| compound | functional | remark | result |
|---|---|---|---|
| monolayer MoTeSe stacked on monolayer PbI$_{2}$ | r²SCAN+rVV10 with HSE06 band edges | this method failed a lab check: barrier for holes | hole barrier from the lower sheet into the upper -1.038 eV |
| F$\bar{4}$3m AlAs(110) covered by C2/m Sr$_{2}$Ru$_{3}$O$_{10}$(100) | r²SCAN+rVV10 | - | shortest distance across 1.68 Å; interface dipole -0.55 eV |